Dy3Ga4Pt4 [Immm] / a learned potential, Reuss's bound at 300 K, on a structure that the potential relaxed and DFT didn't / Reuss bulk modulus at 300 K by a learned potential: 125.1 GPa
K2O5PbSr2 [C2/m] / a learned potential, Reuss's bound at 300 K, on a structure that the potential relaxed and DFT didn't / Reuss bulk modulus at 300 K by a learned potential: 65.6 GPa
Ga3La4 [I-43d] / a learned potential, Reuss's bound at 300 K, on a structure that the potential relaxed and DFT didn't / Reuss bulk modulus at 300 K by a learned potential: 48.2 GPa
B2MgNi3 [P6_222] / a learned potential, Reuss's bound at 300 K, on a structure that the potential relaxed and DFT didn't / Reuss bulk modulus at 300 K by a learned potential: 188.3 GPa
NiP3Si4 [Pmm2] / a learned potential, Reuss's bound at 300 K, on a structure that the potential relaxed and DFT didn't / Reuss bulk modulus at 300 K by a learned potential: 107.3 GPa
LaSi2Tc [Cmcm] / a learned potential, Reuss's bound at 300 K, on a structure that the potential relaxed and DFT didn't / Reuss bulk modulus at 300 K by a learned potential: 109.3 GPa
Ca5Rh6Sb6 [Im-3m] / a learned potential, Reuss's bound at 300 K, on a structure that the potential relaxed and DFT didn't / Reuss bulk modulus at 300 K by a learned potential: 86.2 GPa
AlIrMg [F-43m] / a learned potential, Reuss's bound at 300 K, on a structure that the potential relaxed and DFT didn't / Reuss bulk modulus at 300 K by a learned potential: 108.9 GPa
ILaLi2Se2 [P-3m1] / a learned potential, Reuss's bound at 300 K, on a structure that the potential relaxed and DFT didn't / Reuss bulk modulus at 300 K by a learned potential: 31.2 GPa
LaNaO2 [Fd-3m] / a learned potential, Reuss's bound at 300 K, on a structure that the potential relaxed and DFT didn't / Reuss bulk modulus at 300 K by a learned potential: 68.2 GPa
AuBeSc [Pnma] / a learned potential, Reuss's bound at 300 K, on a structure that the potential relaxed and DFT didn't / Reuss bulk modulus at 300 K by a learned potential: 116 GPa